Calculated properties

- amorphous InGaZnO4 of low density (5.24 g/cm³), Zn atom (bonded to 4 O at 1.94 to 2.14 Å), defect-free, quenched sample 8: HSE06 on r2SCAN geometries (remark: such values missed their lab check; a learned potential made the glass) ⁶⁷Zn NQCC (C_Q) 29.8 MHz
- amorphous indium gallium zinc oxide with an atomic ratio of In:Ga:Zn = 5:1:6, Zn atom (bonded to 4 O; 3.62 Å from the defect) at an O vacancy holding two H (charge +2; as one H on metal and a hydroxyl; the missing O was bonded to 1 In, 1 Ga and 1 Zn; nearest metals Zn at 1.7 Å, Ga at 2.0 Å, In at 2.8 Å, Zn at 3.3 Å and Zn at 3.3 Å): LAK on r2SCAN geometries (remark: such values missed their lab check; a learned potential made the glass; the sign means little, as η is near 1) ⁶⁷Zn NQCC (C_Q) 15.2 MHz
- amorphous In-Ga-Zn oxide (In:Ga:Zn = 4:2:3), Zn atom (bonded to 4 O at 1.90 to 2.02 Å), defect-free, quenched sample 5: LAK on r2SCAN geometries (remark: such values missed their lab check; a learned potential made the glass) ⁶⁷Zn NQCC (C_Q) -15.3 MHz
- amorphous indium gallium zinc oxide with an atomic ratio of In:Ga:Zn = 1:1:4, Zn atom (with a share of the trapped electrons; neighbours O at 2.01, 2.02 and 2.04 Å; nearest metal Zn at 2.55 Å; 1.87 Å from the defect) at an O vacancy (charge 0; the missing O was bonded to 4 Zn; nearest metals Zn at 1.7 Å, Zn at 1.9 Å, Zn at 1.9 Å, Zn at 3.0 Å and In at 3.4 Å): HSE06 on r2SCAN geometries (remark: such values missed their lab check; a learned potential made the glass) ⁶⁷Zn NQCC (C_Q) -11.7 MHz, electric field gradient asymmetry parameter 0.26
- a-InZnO (In:Zn = 2:1), Zn atom (bonded to 5 O at 1.94 to 2.14 Å), defect-free, quenched sample 1: r2SCAN with semicore states (remark: such values missed their lab check; a learned potential made the glass; the sign means little, as η is near 1) ⁶⁷Zn NQCC (C_Q) 11.5 MHz
- amorphous indium gallium zinc oxide with an atomic ratio of In:Ga:Zn = 1:1:2, Zn atom (bonded to 5 O at 1.92 to 2.23 Å), defect-free, quenched sample 2: LAK on r2SCAN geometries (remark: such values missed their lab check; a learned potential made the glass) ⁶⁷Zn NQCC (C_Q) -18.3 MHz
- amorphous In-Ga-Zn oxide (In:Ga:Zn = 5:1:3), Zn atom (bonded to 4 O; to 5 O without the defect; 3.17 Å from the defect) at an O vacancy holding two H (charge 0; as two H on metals; the missing O was bonded to 3 In and 1 Zn; nearest metals In at 2.0 Å, In at 2.5 Å, Zn at 2.5 Å, In at 2.7 Å and In at 2.8 Å): HSE06 on r2SCAN geometries (remark: such values missed their lab check; a learned potential made the glass; includes a lasting rearrangement of the glass) ⁶⁷Zn NQCC (C_Q) 26.4 MHz
- a-GaZnO (Ga:Zn = 1:5), Zn atom (bonded to 5 O; 3.25 Å from the defect) at interstitial H (charge +1; as a hydroxyl; nearest metals Zn at 2.4 Å, Zn at 2.4 Å, Zn at 2.6 Å, Zn at 2.8 Å and Zn at 2.8 Å): r²SCAN (remark: such values missed their lab check; a learned potential made the glass; includes a lasting rearrangement of the glass) ⁶⁷Zn NQCC (C_Q) -17.2 MHz, electric field gradient asymmetry parameter 0.80
- amorphous In-Zn oxide (In:Zn = 1:3), Zn atom (bonded to 5 O; to 4 O without the defect; 2.34 Å from the defect) at interstitial H (charge +1; as a hydroxyl; nearest metals Zn at 2.3 Å, In at 2.5 Å, Zn at 2.7 Å, Zn at 2.7 Å and Zn at 2.8 Å): HSE06 on r2SCAN geometries (remark: such values missed their lab check; a learned potential made the glass; includes a lasting rearrangement of the glass) ⁶⁷Zn NQCC (C_Q) -12.6 MHz
- amorphous indium gallium zinc oxide with an atomic ratio of In:Ga:Zn = 1:3:6, Zn atom (with a share of the trapped electrons; neighbours O at 2.00, 2.07 and 2.21 Å; nearest metal Zn at 2.58 Å; 1.59 Å from the defect) at an O vacancy (charge 0; the missing O was bonded to 1 Ga and 3 Zn; nearest metals Zn at 1.4 Å, Zn at 1.6 Å, Zn at 2.0 Å, Ga at 2.5 Å and Zn at 2.9 Å): LAK on r2SCAN geometries (remark: such values missed their lab check; a learned potential made the glass) ⁶⁷Zn NQCC (C_Q) 22.1 MHz, electric field gradient asymmetry parameter 0.48
- amorphous In-Ga-Zn oxide (In:Ga:Zn = 2:2:1), Zn atom (bonded to 5 O at 1.89 to 2.29 Å), defect-free, quenched sample 4: r2SCAN with semicore states (remark: such values missed their lab check; a learned potential made the glass; the sign means little, as η is near 1) ⁶⁷Zn NQCC (C_Q) -24.0 MHz
- amorphous indium gallium zinc oxide with an atomic ratio of In:Ga:Zn = 3:1:1, Zn atom (bonded to 5 O at 1.97 to 2.13 Å), defect-free, quenched sample 2: r²SCAN (remark: such values missed their lab check; a learned potential made the glass) ⁶⁷Zn NQCC (C_Q) 22.0 MHz, electric field gradient asymmetry parameter 0.53
- a-InZnO (In:Zn = 1:2), Zn atom (bonded to 4 O at 1.95 to 2.09 Å), defect-free, quenched sample 1: r²SCAN (remark: such values missed their lab check; a learned potential made the glass) ⁶⁷Zn NQCC (C_Q) 11.7 MHz, electric field gradient asymmetry parameter 0.84
- amorphous indium gallium zinc oxide with an atomic ratio of In:Ga:Zn = 2:1:2, Zn atom (bonded to 4 O; 3.62 Å from the defect) at an O vacancy (charge 0; the missing O was bonded to 1 In and 3 Zn; nearest metals Zn at 1.5 Å, Zn at 1.6 Å, In at 2.0 Å, Zn at 3.1 Å and Ga at 3.6 Å): r²SCAN (remark: such values missed their lab check; a learned potential made the glass) ⁶⁷Zn NQCC (C_Q) 20.4 MHz, electric field gradient asymmetry parameter 0.15
- amorphous indium gallium zinc oxide with an atomic ratio of In:Ga:Zn = 2:1:3, Zn atom (bonded to 4 O; 2.56 Å from the defect) at interstitial H (charge -1; as a hydroxyl; nearest metals Zn at 2.4 Å, Zn at 2.6 Å, In at 2.7 Å, In at 2.7 Å and Zn at 2.8 Å): HSE06 on r2SCAN geometries (remark: such values missed their lab check; a learned potential made the glass; it may ionize in a larger cell; metals trap two of the electrons, and in HSE06 such forms are almost never as stable as charge +1; includes a lasting rearrangement of the glass) ⁶⁷Zn NQCC (C_Q) 14.4 MHz
- amorphous indium gallium zinc oxide with an atomic ratio of In:Ga:Zn = 2:1:1, Zn atom (bonded to 4 O; to 5 O without the defect; 3.09 Å from the defect) at an O vacancy (charge +2; the missing O was bonded to 1 In, 2 Ga and 1 Zn; nearest metals Ga at 2.1 Å, Ga at 2.2 Å, In at 2.7 Å, Ga at 3.0 Å and Zn at 3.1 Å): LAK on r2SCAN geometries (remark: such values missed their lab check; a learned potential made the glass; includes a lasting rearrangement of the glass) ⁶⁷Zn NQCC (C_Q) 27.4 MHz
- a-GaZnO (Ga:Zn = 1:2), Zn atom (bonded to 4 O; 3.92 Å from the defect) at an O vacancy holding one H (charge +1; as H on metal; the missing O was bonded to 2 Ga and 1 Zn; nearest metals Ga at 1.8 Å, Zn at 1.9 Å, Zn at 2.5 Å, Ga at 3.2 Å and Zn at 3.6 Å): LAK on r2SCAN geometries (remark: such values missed their lab check; a learned potential made the glass; includes a lasting rearrangement of the glass) ⁶⁷Zn NQCC (C_Q) 27.4 MHz
- amorphous indium gallium zinc oxide with an atomic ratio of In:Ga:Zn = 1:2:1, Zn atom (with a share of the trapped electrons; neighbours O at 1.95, 1.99 and 2.07 Å; nearest metal In at 2.67 Å; 1.75 Å from the defect) at an O vacancy holding one H (charge -1; as H on metal; the missing O was bonded to 3 Ga; nearest metals In at 1.6 Å, Zn at 1.7 Å, In at 2.6 Å, Ga at 2.7 Å and Zn at 3.9 Å): HSE06 on r2SCAN geometries (remark: such values missed their lab check; a learned potential made the glass; metals trap two of the electrons, and in HSE06 such forms are almost never as stable as charge +1) ⁶⁷Zn NQCC (C_Q) 17.3 MHz, electric field gradient asymmetry parameter 0.26
- amorphous In-Ga-Zn oxide (In:Ga:Zn = 3:1:2), Zn atom (bonded to 4 O; 2.45 Å from the defect) at interstitial H (charge -1; as a hydroxyl; nearest metals Zn at 2.3 Å, Zn at 2.5 Å, In at 2.8 Å, In at 2.8 Å and Zn at 2.9 Å): r²SCAN (remark: such values missed their lab check; a learned potential made the glass; it may ionize in a larger cell; metals trap two of the electrons, and in HSE06 such forms are almost never as stable as charge +1) ⁶⁷Zn NQCC (C_Q) -23.4 MHz, electric field gradient asymmetry parameter 0.81
- amorphous indium gallium zinc oxide with an atomic ratio of In:Ga:Zn = 4:1:1, Zn atom (bonded to 4 O; to 5 O without the defect; 2.49 Å from the defect) at an O vacancy (charge +2; the missing O was bonded to 1 In, 1 Ga and 2 Zn; nearest metals In at 2.3 Å, Zn at 2.4 Å, Zn at 2.5 Å, Ga at 3.1 Å and Zn at 3.2 Å): r²SCAN (remark: such values missed their lab check; a learned potential made the glass; includes a lasting rearrangement of the glass) ⁶⁷Zn NQCC (C_Q) -18.3 MHz, electric field gradient asymmetry parameter 0.73
- amorphous indium gallium zinc oxide with an atomic ratio of In:Ga:Zn = 1:4:1, Zn atom (bonded to 4 O; 3.64 Å from the defect) at interstitial H (charge +1; as a hydroxyl; nearest metals Ga at 2.4 Å, Ga at 2.6 Å, In at 2.6 Å, Ga at 2.8 Å and Ga at 2.9 Å): HSE06 on r2SCAN geometries (remark: such values missed their lab check; a learned potential made the glass; includes a lasting rearrangement of the glass) ⁶⁷Zn NQCC (C_Q) 21.8 MHz
- amorphous In-Ga-Zn oxide (In:Ga:Zn = 1:3:2), Zn atom (bonded to 4 O; 3.15 Å from the defect) at interstitial H (charge +1; as a hydroxyl; nearest metals Ga at 2.3 Å, Zn at 2.7 Å, In at 2.7 Å, Ga at 2.9 Å and In at 2.9 Å): r²SCAN (remark: such values missed their lab check; a learned potential made the glass) ⁶⁷Zn NQCC (C_Q) -20.0 MHz, electric field gradient asymmetry parameter 0.03